MgS (Pmmn), neutral V_Mg (site 2 of 2), supercell size: 72 atoms
functional: r2SCAN
mean outward displacement of first-shell atoms from the defect site: 0.127 angstrom
greatest distance moved by any host atom: 0.299 angstrom